Q: What does DFT (PBEsol) give for Ti3Zr2N5 (C2/m, monoclinic) (external pressure of 1.5 GPa)?
A: The calculated energy gap is 0.00 eV.

Q: What does revTPSS give for Hf2ZrSiO8 (Pmm2)?
A: The calculated energy gap is 1.80 eV.

Q: What does HSE06@PBE give for a two-dimensional crystal of GaSbBr6?
A: The calculated energy gap is 2.95 eV.

Task: estimate the HSE06@PBE result for Zr3N2O3 (Cmc21, orthorhombic).
Answer: calculated energy gap 4.27 eV

In experiments on unstrained SnPbS2 (Pnma), the optical gap is 1.05 eV.
Q: What does DFT (PBE) give for SnPbS2 (R-3m, rhombohedral) (cell parameters taken from PbSnSe2)?
A: The calculated energy gap is 0.34 eV.

Task: estimate the mBJ result for GeZr2O6 (C2, monoclinic).
Answer: calculated energy gap 5.45 eV

Q: What does DFT (PBE) give for VRb2PAs (Immm, orthorhombic)?
A: The calculated energy gap is 0.00 eV.

Q: What does DFT (PBEsol) give for CaBa2TeO6 (Fm-3m, cubic) (external pressure of 3 GPa)?
A: The calculated energy gap is 3.47 eV.

When unstrained ZrO2 (tetragonal, P42/nmc) is measured, the band gap is 5.8 eV.
Q: What does GW (G0W0 from PBE) give for ZrO2 (P42/nmc) (+3% shear strain between [001] and [100])?
A: The calculated energy gap is 5.48 eV.

Q: What does PBE+SOC give for GaAlN2 (P3m1) (-0.75% uniaxial strain along [11-20])?
A: The calculated energy gap is 3.13 eV.

Q: What does DFT (PBEsol) give for Nb3Hf2CN4 (Cm, monoclinic) (+4.5% [001]/[010] shear strain)?
A: The calculated energy gap is 0.00 eV.

Q: What does hybrid DFT (HSE06) give for Sr3AsBi (Pm-3m, cubic)?
A: The calculated energy gap is 0.19 eV.